Simulation summary

We ran r2SCAN meta-GGA on Mg₄Ru₂CuAg [P4/mmm] (2 + 2 superlattice) and found that its formation energy per atom is 0.0 eV atom⁻¹. We ran RPA@r²SCAN on dichromium carbide [I4/mcm] and found that its formation energy per atom is 0.0 eV atom⁻¹. We ran r²SCAN+D3(BJ) on Ca2AgMg [P21/m] and found that its formation energy per atom is -0.2 eV atom⁻¹. We ran PET-OMAD-S (machine-learned potential) on ScHfN₂ [P4/mmm] and found that its formation energy per atom is -2.1 eV atom⁻¹. When chalcopyrite magnesium silicon arsenide [I4̄2d] is calculated with HSE06 hybrid DFT, the formation energy per atom is -0.4 eV atom⁻¹. When Fe₂CoPt [I4/mmm] is calculated with PET-OMat-S (machine-learned potential), the formation energy per atom is -0.1 eV atom⁻¹. When Ir₂PtNi [I4̄m2] is calculated with RPA@r²SCAN, the formation energy per atom is 0.0 eV atom⁻¹. When NaPoSe₂ [I4₁/amd] is calculated with r2SCAN meta-GGA, the formation energy per atom is -0.6 eV atom⁻¹. When AuInGeSe₂S₂ [C2] (1 + 1 superlattice) is calculated with SevenNet-l3i5 (machine-learned potential), the formation energy per atom is -0.3 eV atom⁻¹. We ran RPA@PBEsol on HfNiGe [P-6m2] (remark: doubtful: it includes the strain energy of another functional's geometry) and found that its formation energy per atom is -0.6 eV atom⁻¹. When Rb₂Sn₂AsBi [P3m1] is calculated with TM, the formation energy per atom is -0.3 eV atom⁻¹. When CaZnBiH [P3m1] is calculated with RPA@r²SCAN, the formation energy per atom is -0.5 eV atom⁻¹. We ran r2SCAN meta-GGA on Ca₂SnPbAsP [Pm] (2 + 2 superlattice) and found that its formation energy per atom is -0.8 eV atom⁻¹. We ran optPBE-vdW on Ga₄TeSeS₂ [P3m1] (1 + 1 superlattice) (remark: doubtful: it includes the strain energy of another functional's geometry) and found that its formation energy per atom is -0.6 eV atom⁻¹. We ran rMS-RPBEl on NbVC₂ [Pmmn] (2 + 2 superlattice) and found that its formation energy per atom is -0.5 eV atom⁻¹. We ran MACE-MPA-0 (machine-learned potential) on Pb₂CdSnSe₂S₂ [Pm] (1 + 1 superlattice) and found that its formation energy per atom is -0.5 eV atom⁻¹. We ran r2SCAN meta-GGA on Sc₆SiGeS₄ [Pmmn] (2 + 2 superlattice) and found that its formation energy per atom is -1.8 eV atom⁻¹. We ran GGA-PBEsol on 2H delafossite silver aluminate and found that its formation energy per atom is -2.0 eV atom⁻¹. When Ba₂CrWNi₂As₄ [C222] (1 + 1 superlattice) is calculated with r2SCAN meta-GGA (remark: doubtful: it includes the strain energy of another functional's geometry), the formation energy per atom is -0.7 eV atom⁻¹. We ran LAK on Ni₄InSb [F4̄3m] (remark: doubtful: it includes the strain energy of another functional's geometry) and found that its formation energy per atom is 0.2 eV atom⁻¹. When FePtNi₂ [I4̄m2] is calculated with RPA@PBEsol (remark: doubtful: it includes the strain energy of another functional's geometry), the formation energy per atom is -0.2 eV atom⁻¹. We ran r2SCAN meta-GGA on Ca2ZrPbO6 [C2/m] and found that its formation energy per atom is -2.8 eV atom⁻¹. We ran HSE06 hybrid DFT on La2Pd4Sb2AsP [P21/m] (2 + 2 superlattice) and found that its formation energy per atom is -1.1 eV atom⁻¹. We ran MACE-MPA-0 (machine-learned potential) on VRuCoPt [Pmmm] and found that its formation energy per atom is -0.3 eV atom⁻¹. We ran GGA-PBEsol on IrPb2 [Fm-3m] and found that its formation energy per atom is 0.2 eV atom⁻¹. When Ca₂Co₃Pb [R3̄m] is calculated with GGA-PBEsol, the formation energy per atom is 0.1 eV atom⁻¹. We ran r²SCAN+D3(BJ) on Ti2GaO [P63/mmc] and found that its formation energy per atom is -1.6 eV atom⁻¹. When ScInSe₂ [R3m] is calculated with HSE06 hybrid DFT (remark: doubtful: it includes the strain energy of another functional's geometry), the formation energy per atom is -1.3 eV atom⁻¹. When hafnium germanate [I4₁/amd] is calculated with r2SCAN meta-GGA, the formation energy per atom is -2.9 eV atom⁻¹. When Y₂Si₃Ge₃ [C2/m] (2 + 2 superlattice) is calculated with r2SCAN meta-GGA, the formation energy per atom is -0.4 eV atom⁻¹. We ran MACE-MPA-0 (machine-learned potential) on MnVRh2 [P4/mmm] (2 + 2 superlattice) (remark: not the ground state) and found that its formation energy per atom is -0.3 eV atom⁻¹. When chalcopyrite CuBSe2 [I-42d] is calculated with GGA-PBEsol, the formation energy per atom is -0.1 eV atom⁻¹.